| compound | symmetry | functional | modulus of rigidity [GPa] | Young's modulus E [GPa] |
|---|---|---|---|---|
| Fe₄CoAlSi₄ | P4mm, No. 99 | r2SCAN meta-GGA | 139 | 353 |